1. Mg2Cr3GaS8 (space group R-3m), neutral Mg vacancy, 28-atom cell: HSE06 (remark: not the ground state) calculated largest eigenvalue gap in the neighborhood of the Fermi level 0.851 eV, calculated occupied-unoccupied gap 0.174 eV, cell spin magnetic moment 16 μB, maximum atom-resolved spin moment 3.058 μB
2. InGa2BNP3 (space group P1): TPSS (remark: doubtful: it includes the strain energy of another functional's geometry) formation energy -0.16 eV per atom
3. (110) Co2NiGa3 surface (space group P4/mmm), 5.9 Å slab: HISS (remark: doubtful) work function 4.75 eV
4. Hf3AlN (space group Cmcm), ruthenium on the hafnium site (15-fold site), site fraction 1/18: r2SCAN+D3(BJ)-ATM substitution energy E_sub 1.57 eV
5. LaNiCu2 (space group P63/mmc): optPBE-vdW incompressibility 82 GPa
6. Ti3W4 (space group R-3m): PET-OMAD-S (machine-learned potential) lowest optical phonon frequency at Γ (imaginary shown as negative) 108.5 1/cm
7. (010) Hf6CoPd2 surface (space group Amm2), 6.9 Å slab: r2SCAN mean nearest-neighbor separation 2.645 angstrom, geometric slab thickness excluding atomic radii 4.857 angstrom, closest atom–atom distance 2.540 angstrom
8. YIr3B2 (space group P6/mmm), nitrogen on the boron site, site fraction 1/12: PBEsol N(E) within ~0.4 eV of EF 0.335 states/eV per atom
9. SnGe2Se6 (space group C2/c): PBEsol atomic volume 27.6 Å³ per atom
10. (0001) Fr2RbSb surface (space group P63/mmc), 18.0 Å slab: r2SCAN calculated lowest direct band-gap energy E_dir 0.481 eV
11. Nb3WSeTe7 (space group Cm), neutral Te interstitial, 36-atom cell, from the pure elements: LDA (remark: doubtful: it includes the strain energy of another functional's geometry) E_f 1.40 eV
12. FeAl2 (space group Fd-3m), neutral iron-site vacancy, supercell of 24 atoms: LAK N(E) within ~0.4 eV of EF 0.430 states/eV per atom, near-EF spin polarization -40.24 %, cell spin magnetic moment 9.509 μB, maximum atom-resolved spin moment 2.339 μB